Simulation summary

Crystal & Symmetry & Case & Method & Remark & Result & experiment \\
\hline
W2O5Cl2 & No. 15 & - & r²SCAN+rVV10 & - & magnetic moment 0.00 μB/atom & - \\
BiBaK & No. 189 & - & HSE06 with spin-orbit coupling & - & calculated band gap 0.29 eV & - \\
AgSrP & No. 194 & - & HSE & - & magnetic moment 0.00 μB/atom & - \\
Bi4CuCoO8 & P-4 & - & r²SCAN & - & volume 15.4 Å³/atom & - \\
2H-SnS2 & P-3m1 & - & HSE & - & calculated least direct gap 2.74 eV & smallest direct gap = 2.88 eV (CdI2 type, single crystal, forbidden direct transitions, optical absorption) \\
MgAl2O7B2 & No. 167 & - & HSE & - & calculated band gap 6.81 eV & - \\
ZnInAlTe4 & I-4 & - & HSEsol & - & magnetic moment 0.00 μB/atom & - \\
wilkmanite (Ni3Se4) & C2/m & - & r²SCAN+rVV10 & - & largest atomic moment 0.83 μB; magnetisation 0.04 T; size of the spin polarisation at Fermi level 33 % & - \\
U3B2N2 & No. 187 & - & r²SCAN & the magnetic order is undecided & magnetic moment 0.00 μB/atom & - \\
LiBC2N4 & No. 7 & - & HSE & - & calculated least direct gap 7.03 eV & - \\
InBaLiSb2 & No. 119 & non-spin-polarized & r²SCAN & - & formation energy -0.83 eV/atom & - \\
Ni2FeV & No. 47 & - & r²SCAN & - & largest atomic moment 2.78 μB; magnetisation 0.70 T; size of the spin polarisation at Fermi level 7 %; lead of parallel spins over the best other order 13 meV per magnetic atom & - \\
V3CP & No. 63 & - & r²SCAN & - & magnetic moment 0.00 μB/atom & - \\
Fe4Na3O8 & No. 1 & - & r²SCAN & - & magnetic moment 0.07 μB/atom & - \\
Zr2AlSi2 & Immm & - & r²SCAN & - & density 5.14 g/cm³; cohesive energy 5.65 eV/atom; states at Fermi level 0.407 per eV per atom & - \\
CuVS2 & P63mc & - & HSE & - & calculated band gap 1.31 eV & - \\
Ir2CaP2 & No. 139 & non-spin-polarized & r²SCAN & - & formation energy -0.85 eV/atom & - \\
CoSr2N2 & No. 139 & double counting: following, kelvin: 600 & PBEsol+DMFT at 600 K & - & magnetic ions' share of the states at the poorer edge of the gap by DMFT, taken as 0 if there is no gap or a wide band sets it 61 % & - \\
BaAlSiN3 & Cc & - & r²SCAN & - & bulk modulus 166 GPa & - \\
BiLuSe3 & No. 11 & - & vdW-DF3-opt2 & - & density 7.39 g/cm³; energy above competing phases 34 meV/atom & - \\
Au2ScLu & No. 225 & - & GGA-PBE & - & calculated band gap 0.00 eV & - \\
Ni3Zr2Hf4 & No. 140 & - & GGA-PBE & - & volume 18.2 Å³/atom & - \\
ZnIn3AsSe4 & P1 & - & r²SCAN & - & magnetic moment 0.00 μB/atom & - \\
cubic perovskite rubidium nickel fluoride & - & - & GGA-PBE & - & magnetic moment 0.00 μB/atom & RbNiF3 (6H, P63/mmc): saturation moment per atom = 0.152 μB \\
Al2CaSiO6 & No. 2 & - & r²SCAN & - & formation energy -3.29 eV/atom & Al2CaSiO6 (clinopyroxene, C2/c): formation enthalpy = -3307 kJ/mol (298 K) \\
V3Ni12Rh8B6 & Fm-3m & - & the learned potential PET-OMATPES (at r²SCAN's structures) & - & formation energy by a learned potential -0.372 eV per atom; height by a learned potential above the mixture, or above the other try -29 meV per atom; pressure by a learned potential at DFT's cell 0.6 GPa & - \\
Au4Lu3Ca & No. 229 & - & r²SCAN & - & magnetic moment 0.00 μB/atom & - \\
CuI (copper(I) iodide) & No. 156 & - & HSE & - & calculated least direct gap 2.95 eV & CuI (zincblende, F-43m): band gap = 3.1 eV \\
NaTiCl4 & P21/c & - & r²SCAN+U & the magnetic order is undecided & largest atomic moment 0.83 μB; magnetisation 0.08 T; lead of parallel spins over the best other order 0.0 meV per magnetic atom & - \\
W2ScB6 & No. 166 & - & GGA-PBE & - & magnetic moment 0.00 μB/atom & - \\
Ta2ON2 & No. 62 & - & r²SCAN & - & magnetic moment 0.00 μB/atom & - \\
ordered Ge0.5Si0.5H3 & No. 160 & - & r²SCAN+D4 & - & density 1.68 g/cm³; energy above competing phases 68 meV/atom & - \\